First-principles data

BaMgAuGa2 in Imm2 by DFT (r2SCAN) => ε2 at 3 eV excluding the intraband (Drude) term 11, ε2 at 5 eV excluding the intraband (Drude) term 5.7
Li2NpS3 in C2/m by r2SCAN shifted to the HSE06 gap => refractive index n for 589 nm light polarised normal to (001) 2.42, refractive index at 589 nm for light polarized at 24° to b 2.57, refractive index for 589 nm light polarised at an angle of 24° to the a-axis 2.61
K3CuMg2F9 in C2/m by hybrid DFT (HSE06) => calculated smallest direct band-gap energy Eg,dir 4.48 eV
V2W in P-3m1 by DFT (r2SCAN) => calculated Eg (with SOC) 0.00 eV
Ba2CaAg2 in P4/mbm by DFT (r2SCAN) => ε2 at 0.5 eV excluding the intraband (Drude) term 66, ε2 at 0.75 eV excluding the intraband (Drude) term 46, ε2 at 1 eV excluding the intraband (Drude) term 35, ε2 at 1.25 eV excluding the intraband (Drude) term 22, ε2 at 1.5 eV excluding the intraband (Drude) term 15, ε2 at 2 eV excluding the intraband (Drude) term 7.1
La2CuZn16 in R3m by DFT (r2SCAN) => ħω_p 3.64 eV, RMS Fermi velocity 5.16 ×10⁵ m/s, bulk resistivity × electron mean free path 20.9 ×10⁻¹⁶ Ω m², min. plasma freq. 3.60 eV, ωp,max 3.72 eV, ρλ product along the best axis 20.8 ×10⁻¹⁶ Ω m²
Gd3MnGaS7 in P6_3 by DFT (r2SCAN) => average electron effective mass 4.70 m₀
Sr3Pt2Sb3 in Cmcm by r2SCAN+rVV10 => mean net atomic charge of Sr from Bader analysis 1.37 e, mean net atomic charge of Pt from Bader analysis -1.26 e, mean net atomic charge of Sb from Bader analysis -0.52 e
AgSnCl6 in C2/m by r2SCAN+rVV10 => formation energy from the elements -0.95 eV atom⁻¹
ZnNiTe in R3m by r2SCAN+rVV10 => ρλ figure of merit along the worst transport axis 67.6 ×10⁻¹⁶ Ω m²
LiSrPu2N4 in Cmcm by DFT (r2SCAN) => Sr quadrupolar coupling constant CQ (absolute value) 18.6 MHz, highest Sr NQR frequency 3.08 MHz
CsTlAl2Cl8 in R-3 by r2SCAN+rVV10 => VB1–VB2 splitting 0.42 eV
CePaN2Te in I4mm by DFT (r2SCAN) => DOS effective mass md* of the conduction band 0.56 m₀, NC (300 K) 1.1e+19 cm⁻³, splitting between the lowest CB and the next like-spin CB 0.26 eV, opposite-spin CB edge relative to the overall CB minimum 0.10 eV, mh* 33 m₀, density-of-states mass md* for holes 25 m₀
TlPdGaF6 in P312 by DFT (r2SCAN) => volume per atom 17.1 A^3/atom
Na2FeS2 in Ibam by DFT (r2SCAN) => me* along c 1.4 m₀, effective electron mass in the b direction 6.7 m₀, effective mass of electrons along the crystallographic a axis 20 m₀
LaY3Al4O12 in R32 by DFT (r2SCAN) => electric field gradient Vzz at La 10.3 ×10²¹ V/m², asymmetry parameter of the electric field gradient at La 0.00, La quadrupolar coupling constant CQ (absolute value) 51.5 MHz, highest La NQR frequency 11.0 MHz
LaCu2Ag in R-3m by DFT (r2SCAN) => La 5d electron count per atom (filled states) 2.4, mean energy of the filled lanthanum 5d states measured from the Fermi level -2.21 eV, La 4f electron count per atom (filled states) 0.1, mean energy of the filled lanthanum 4f states measured from the Fermi level -2.21 eV, Cu 3d electron count per atom (filled states) 9.7, mean energy of the filled copper 3d states measured from the Fermi level -3.04 eV
Y2Ru2Ir3B4 in Fmmm, 193Ir Mössbauer spectroscopy by DFT (r2SCAN) => average isomer shift relative to Ir metal 0.89 mm/s
Hf2Zr3TaN6 in C2/m by DFT (r2SCAN) => ε2 at 0.5 eV excluding the intraband (Drude) term 118, ε2 at 0.75 eV excluding the intraband (Drude) term 42, ε2 at 1 eV excluding the intraband (Drude) term 19, ε2 at 1.25 eV excluding the intraband (Drude) term 9.9, ε2 at 1.5 eV excluding the intraband (Drude) term 5.6, ε2 at 2 eV excluding the intraband (Drude) term 2.6
Nb5In2 in C2/m by DFT (r2SCAN) => ε2 at 3 eV excluding the intraband (Drude) term 19, ε2 at 5 eV excluding the intraband (Drude) term 11
HfZrSb in P4/nmm by DFT (r2SCAN) => CIELAB lightness L* 76, a* 1, b* 0.00, CIELAB chroma C* 1
ReBr2Cl3 in P-1 by r2SCAN+rVV10 => shortest Re–Cl bond length 2.27 angstrom, shortest Re–Br bond length 2.39 angstrom
La5Mg4Ag in P4/mmm by DFT (r2SCAN) => compression modulus 38 GPa
Cd(BrO3)2·2H2O in P2_12_12_1 by r2SCAN+rVV10 => effective hole mass parallel to a 24 m₀, hole effective mass along the c axis 24 m₀, hole effective mass along b 27 m₀
CoSb2S2O4F12 in P-1 by r2SCAN+U+rVV10 => elastic stiffness constant C11 38.2 GPa, elastic stiffness constant C12 15.0 GPa, elastic stiffness constant C13 12.1 GPa, elastic stiffness constant C22 31.5 GPa, elastic stiffness constant C23 17.0 GPa, elastic stiffness constant C33 20.3 GPa
In5Ga4Sn2 in C2/m by DFT (r2SCAN) => In 5s electron count per atom (filled states) 1.3, mean energy of the filled indium 5s states measured from the Fermi level -4.66 eV, In 5p electron count per atom (filled states) 1.7, mean energy of the filled indium 5p states measured from the Fermi level -3.63 eV, Ga 4s electron count per atom (filled states) 1.2, mean energy of the filled gallium 4s states measured from the Fermi level -5.74 eV
Sr3(BO3)2 in Pnnm by DFT (r2SCAN) => shortest B–O bond length 1.38 angstrom, shortest Sr–O bond length 2.46 angstrom
Ca5Y7Al16Cr2Si2O48 in P1 by r2SCAN+U => shortest Si–O bond length 1.62 angstrom, shortest Al–O bond length 1.73 angstrom, shortest Cr–O bond length 1.81 angstrom, shortest Y–O bond length 2.25 angstrom, shortest Ca–O bond length 2.30 angstrom
RbMnP3O9 in Pnma by r2SCAN+U => E above hull 0.0 meV/atom, mass per unit volume 2.94 g/cc
gamma-ZrH by DFT (r2SCAN) => 4d-projected local density of states at the Fermi level per eV per zirconium atom 0.76, 1s-projected local density of states at the Fermi level per eV per hydrogen atom 0.005
CaLaPd2 in Fm-3m by DFT (r2SCAN) => shortest Ca–Pd bond length 3.11 angstrom, shortest La–Pd bond length 3.11 angstrom
C18H9N5 in P-1 by r2SCAN+rVV10 shifted to the HSE06 gap => a-axis refractive index at 589 nm 1.65, refractive index n for 589 nm light polarised nearly perpendicular to (010) 2.31, RI at 589 nm (12° from the c axis) 3.90